Computed values

wurtzite aluminum nitride, vacant N lattice site, +1 charge state, excluding phonon scattering by free carriers, isotropic average by PBEsol (partly with r²SCAN force constants) + T-matrix and Boltzmann transport (remark: the same calculation in r2SCAN missed its lab check on dopants that give free carriers; the defect's scattering is probably a little low; a lower structure may have been missed; this charge state may not be the stable one) -> critical defect density nc for a 10% loss of lattice thermal conductivity (LTC) at 300 K 7.9e+18 per cm³, critical defect density nc for a 50% loss of lattice thermal conductivity (LTC) at 300 K 1.2e+20 per cm³
α-aluminum oxide (R-3c), C interstitial defect, +4 charge state, excluding phonon scattering by free carriers, isotropic average by PBEsol (partly with r²SCAN force constants) + T-matrix and Boltzmann transport (remark: the same calculation in r2SCAN missed its lab check on dopants that give free carriers; the defect's scattering is probably a little low) -> critical defect density nc for a 10% loss of lattice thermal conductivity (LTC) at 300 K 2.7e+19 per cm³, critical defect density nc for a 50% loss of lattice thermal conductivity (LTC) at 300 K 5.2e+20 per cm³
zinc-blende aluminium phosphide (F-43m), Si replacing P, defects of charge -1, ignoring scattering from mobile carriers by r²SCAN + T-matrix and Boltzmann transport (remark: this method missed its lab check on dopants that give free carriers; the defect's scattering is probably a little low; the change in the bonds probably reaches beyond the atoms calculated) -> critical defect density nc for a 10% loss of lattice thermal conductivity (LTC) at 300 K 6.2e+19 per cm³
ZnInGaO4 (indium gallium zinc oxide) (R3m), Zr replacing Zn, ordered structure, charge state +2, phonon-carrier scattering neglected, directionally averaged by PBEsol (partly with r²SCAN force constants) + T-matrix and Boltzmann transport (remark: the same calculation in r2SCAN missed its lab check on dopants that give free carriers; the defect's scattering is probably a little low; the real, disordered material conducts heat much less well) -> critical defect density nc for a 10% loss of lattice thermal conductivity (LTC) at 300 K 8.6e+19 per cm³
4H-silicon carbide (P63mc), vacant C lattice site, 4H phase, defect on the C h site, charge state +2, without free-carrier scattering, orientationally averaged by HSE06 (partly with r²SCAN force constants) + T-matrix and Boltzmann transport (remark: the same calculation in r2SCAN missed its lab check on dopants that give free carriers; the defect's scattering is probably a little low; from a small supercell, whose images affect the defect strongly; a lower structure may have been missed; this charge state may not be the stable one) -> critical defect density nc for a 10% loss of lattice thermal conductivity (LTC) at 300 K 2.4e+18 per cm³, critical defect density nc for a 50% loss of lattice thermal conductivity (LTC) at 300 K 5.2e+19 per cm³
ZB indium(III) phosphide, Cl replacing P, defects of charge +2, ignoring scattering from mobile carriers by HSE06 (partly with r²SCAN force constants) + T-matrix and Boltzmann transport (remark: the same calculation in r2SCAN missed its lab check on dopants that give free carriers; the defect's scattering is probably a little low) -> critical defect density nc for a 10% loss of lattice thermal conductivity (LTC) at 300 K 8.3e+17 per cm³, critical defect density nc for a 50% loss of lattice thermal conductivity (LTC) at 300 K 1.8e+19 per cm³
diamond-cubic germanium (Fd-3m), substitutional Cd, defects of charge -2, ignoring scattering from mobile carriers by r²SCAN + T-matrix and Boltzmann transport (remark: this method missed its lab check on dopants that give free carriers) -> critical defect density nc for a 10% loss of lattice thermal conductivity (LTC) at 300 K 7.6e+18 per cm³, critical defect density nc for a 50% loss of lattice thermal conductivity (LTC) at 300 K 1.9e+20 per cm³
diamond cubic silicon (Fd-3m), C interstitial defect, defect charge +1, spin moment 1 μB, phonon-electron scattering not included by r²SCAN + T-matrix and Boltzmann transport (remark: this method missed its lab check on dopants that give free carriers; leaves out scattering by the defect's spin or reorientation) -> critical defect density nc for a 10% loss of lattice thermal conductivity (LTC) at 300 K 4.9e+18 per cm³, critical defect density nc for a 50% loss of lattice thermal conductivity (LTC) at 300 K 8.7e+19 per cm³
cubic boron nitride, Fe replacing B, charge-neutral, N↑ − N↓ = 5 by HSE06 (partly with r²SCAN force constants) + T-matrix and Boltzmann transport (remark: the same calculation in r2SCAN missed its lab check; leaves out scattering by the defect's spin or reorientation) -> critical defect density nc for a 10% loss of lattice thermal conductivity (LTC) at 300 K 3e+18 per cm³, critical defect density nc for a 50% loss of lattice thermal conductivity (LTC) at 300 K 6e+19 per cm³
cubic gallium(III) phosphide, In replacing Ga, charge-neutral by HSE06 (partly with r²SCAN force constants) + T-matrix and Boltzmann transport (remark: the same calculation in r2SCAN missed its lab check) -> critical defect density nc for a 10% loss of lattice thermal conductivity (LTC) at 300 K 4e+18 per cm³, critical defect density nc for a 50% loss of lattice thermal conductivity (LTC) at 300 K 8.7e+19 per cm³
wurtzite ZnO (P63mc), Be on Zn's site, neutral, averaged over directions by r²SCAN + T-matrix and Boltzmann transport (remark: this method missed its lab check) -> critical defect density nc for a 10% loss of lattice thermal conductivity (LTC) at 300 K 4.3e+19 per cm³, critical defect density nc for a 50% loss of lattice thermal conductivity (LTC) at 300 K 5.2e+20 per cm³
ZB indium(III) arsenide, Si interstitial defect, defects of charge +2, ignoring scattering from mobile carriers by PBEsol (partly with r²SCAN force constants) + T-matrix and Boltzmann transport (remark: the same calculation in r2SCAN missed its lab check on dopants that give free carriers; the defect's scattering is probably a little low; the host's gap nearly or wholly closes in this functional) -> critical defect density nc for a 10% loss of lattice thermal conductivity (LTC) at 300 K 1.4e+19 per cm³, critical defect density nc for a 50% loss of lattice thermal conductivity (LTC) at 300 K 2.9e+20 per cm³